Relaxed structures from a DFT study of atomic F adsorbed on Al/Ir-terminated IrAl(110) precovered with 15.6 Al per nm²

They can include metastable forms and reference structures, such as a clean host or a free molecule. Learned potentials proposed many of the starting structures, and made any amorphous part.

A slab (Al48FIr32), relaxed in rev-vdW-DF2 with the first 32 atoms held:
81
Lattice="10.4141 0 0 -3.4714 9.8185 0 0 0 25" pbc="T T F"
Ir 0.868 1.227 6
Al 3.471 1.227 6
Ir 6.075 1.227 6
Al 8.678 1.227 6
Al 0 3.682 6
Ir 2.603 3.682 6
Al 5.207 3.682 6
Ir 7.81 3.682 6
Ir -0.868 6.136 6
Al 1.736 6.136 6
Ir 4.339 6.136 6
Al 6.943 6.136 6
Al -1.736 8.591 6
Ir 0.868 8.591 6
Al 3.471 8.591 6
Ir 6.075 8.591 6
Al 0 0 8.126
Ir 2.603 0 8.126
Al 5.207 0 8.126
Ir 7.81 0 8.126
Ir -0.868 2.455 8.126
Al 1.736 2.455 8.126
Ir 4.339 2.455 8.126
Al 6.943 2.455 8.126
Al -1.736 4.909 8.126
Ir 0.868 4.909 8.126
Al 3.471 4.909 8.126
Ir 6.075 4.909 8.126
Ir -2.603 7.364 8.126
Al 0 7.364 8.126
Ir 2.603 7.364 8.126
Al 5.207 7.364 8.126
Ir 0.855 1.237 10.216
Al 3.477 1.241 10.248
Ir 6.08 1.222 10.244
Ir 2.61 3.687 10.24
Ir 7.813 3.68 10.246
Ir -0.861 6.133 10.244
Ir 4.339 6.136 10.248
Al -1.747 8.581 10.248
Ir 0.875 8.586 10.229
Ir 6.072 8.583 10.24
Al 8.674 1.226 10.276
Al 0 3.687 10.276
Al 5.209 3.683 10.278
Al 1.733 6.143 10.285
Al 6.942 6.134 10.278
Al 3.464 8.592 10.285
Ir 2.588 0.01 12.325
Al 10.39 0.017 12.341
Al 1.711 2.472 12.341
Al 5.152 0.008 12.374
Ir -0.853 2.445 12.444
Al 6.918 2.464 12.358
Al 3.445 4.932 12.355
Al 8.661 4.93 12.358
Al -0.026 7.412 12.374
Al 5.177 7.381 12.355
Ir 4.349 2.44 12.454
Ir 0.877 4.904 12.459
Ir 6.087 4.9 12.463
Ir -2.587 7.358 12.454
Ir 2.596 7.37 12.481
Ir 4.347 9.812 12.46
Al 2.992 1.413 14.497
Al -2.071 8.981 14.497
Al 8.153 1.631 14.607
Al -0.556 4.043 14.607
Al 4.633 4.076 14.609
Al 6.38 6.546 14.608
Al 1.157 6.598 14.653
Al 2.846 8.984 14.654
Al 2.009 4.056 14.845
Al 5.526 9.028 14.845
Al 0.327 1.61 14.862
Al 7.207 4.108 14.88
Al 3.73 6.568 14.922
Al 5.522 1.687 14.975
Al -1.486 6.504 14.976
Al 0.298 8.996 15.855
F 0.373 8.942 17.531

A slab (Al48FIr32), relaxed in rev-vdW-DF2 with the first 32 atoms held:
81
Lattice="10.4141 0 0 -3.4714 9.8185 0 0 0 25" pbc="T T F"
Ir 0.868 1.227 6
Al 3.471 1.227 6
Ir 6.075 1.227 6
Al 8.678 1.227 6
Al 0 3.682 6
Ir 2.603 3.682 6
Al 5.207 3.682 6
Ir 7.81 3.682 6
Ir -0.868 6.136 6
Al 1.736 6.136 6
Ir 4.339 6.136 6
Al 6.943 6.136 6
Al -1.736 8.591 6
Ir 0.868 8.591 6
Al 3.471 8.591 6
Ir 6.075 8.591 6
Al 0 0 8.126
Ir 2.603 0 8.126
Al 5.207 0 8.126
Ir 7.81 0 8.126
Ir -0.868 2.455 8.126
Al 1.736 2.455 8.126
Ir 4.339 2.455 8.126
Al 6.943 2.455 8.126
Al -1.736 4.909 8.126
Ir 0.868 4.909 8.126
Al 3.471 4.909 8.126
Ir 6.075 4.909 8.126
Ir -2.603 7.364 8.126
Al 0 7.364 8.126
Ir 2.603 7.364 8.126
Al 5.207 7.364 8.126
Ir 0.866 1.23 10.244
Ir 6.071 1.228 10.247
Ir 2.595 3.683 10.245
Ir 7.808 3.68 10.244
Ir -0.86 6.126 10.243
Ir 4.334 6.137 10.244
Ir 0.881 8.593 10.236
Ir 6.078 8.595 10.234
Al 3.466 1.229 10.276
Al 8.671 1.232 10.273
Al -0.004 3.689 10.278
Al 5.198 3.684 10.272
Al 1.732 6.134 10.28
Al 6.933 6.133 10.271
Al -1.734 8.599 10.256
Al 3.473 8.6 10.263
Al 10.384 0.027 12.34
Al 1.694 2.48 12.342
Al 6.896 2.484 12.346
Al 8.623 4.928 12.345
Al -0.035 7.403 12.302
Al 5.211 7.396 12.321
Al 5.174 0.017 12.36
Ir -0.866 2.474 12.449
Ir 4.313 2.451 12.448
Al 3.432 4.914 12.356
Ir -2.587 7.356 12.416
Ir -0.87 9.804 12.45
Ir 7.814 0.009 12.451
Ir 0.872 4.945 12.528
Ir 6.041 4.906 12.455
Ir 2.628 7.357 12.45
Al 1.241 6.713 14.49
Al 2.855 1.653 14.597
Al 8.064 1.668 14.61
Al 6.503 6.61 14.56
Al -2.323 9.039 14.598
Al -0.783 4.039 14.66
Al 4.443 4.111 14.727
Al 3.973 6.733 14.723
Al 2.872 9.053 14.677
Al 0.226 1.695 14.849
Al 5.433 1.71 14.789
Al -1.379 6.62 14.779
Al 5.483 9.085 14.814
Al 1.778 4.048 14.873
Al 7.008 4.079 14.854
Al 0.227 9.072 14.902
F 1.665 5.669 15.923

A slab (Al48FIr32), relaxed in rev-vdW-DF2 with the first 32 atoms held:
81
Lattice="10.4141 0 0 -3.4714 9.8185 0 0 0 25" pbc="T T F"
Ir 0.868 1.227 6
Al 3.471 1.227 6
Ir 6.075 1.227 6
Al 8.678 1.227 6
Al 0 3.682 6
Ir 2.603 3.682 6
Al 5.207 3.682 6
Ir 7.81 3.682 6
Ir -0.868 6.136 6
Al 1.736 6.136 6
Ir 4.339 6.136 6
Al 6.943 6.136 6
Al -1.736 8.591 6
Ir 0.868 8.591 6
Al 3.471 8.591 6
Ir 6.075 8.591 6
Al 0 0 8.126
Ir 2.603 0 8.126
Al 5.207 0 8.126
Ir 7.81 0 8.126
Ir -0.868 2.455 8.126
Al 1.736 2.455 8.126
Ir 4.339 2.455 8.126
Al 6.943 2.455 8.126
Al -1.736 4.909 8.126
Ir 0.868 4.909 8.126
Al 3.471 4.909 8.126
Ir 6.075 4.909 8.126
Ir -2.603 7.364 8.126
Al 0 7.364 8.126
Ir 2.603 7.364 8.126
Al 5.207 7.364 8.126
Ir 0.873 1.222 10.244
Ir 6.062 1.236 10.216
Al 8.684 1.242 10.248
Ir 2.606 3.68 10.246
Ir 7.817 3.687 10.24
Ir -0.868 6.136 10.248
Ir 4.346 6.133 10.244
Ir 0.865 8.583 10.24
Al 3.46 8.581 10.248
Ir 6.082 8.586 10.23
Al 3.466 1.225 10.277
Al 0.002 3.683 10.278
Al 5.207 3.687 10.277
Al 1.735 6.134 10.278
Al 6.94 6.143 10.285
Al -1.743 8.591 10.285
Al 5.183 0.018 12.341
Ir 7.795 0.011 12.325
Al 6.918 2.471 12.341
Al 10.36 0.009 12.374
Ir 4.353 2.444 12.444
Al 1.71 2.463 12.358
Al 3.454 4.93 12.358
Al 8.652 4.931 12.355
Al -0.03 7.381 12.355
Al 5.181 7.412 12.375
Ir -0.858 2.441 12.454
Ir 0.881 4.901 12.463
Ir 6.083 4.903 12.46
Ir 2.621 7.359 12.453
Ir 7.803 7.369 12.482
Ir -0.86 9.812 12.46
Al 8.2 1.412 14.497
Al 3.137 8.981 14.497
Al 2.945 1.63 14.605
Al 4.651 4.043 14.606
Al -0.574 4.077 14.608
Al 1.173 6.547 14.607
Al 6.363 6.595 14.655
Al -2.365 8.984 14.656
Al 7.216 4.054 14.846
Al 0.316 9.026 14.846
Al 5.533 1.61 14.865
Al 2 4.109 14.877
Al -1.478 6.568 14.926
Al 0.316 1.69 14.98
Al 3.72 6.503 14.981
Al 5.503 8.993 15.856
F 5.573 8.945 17.532
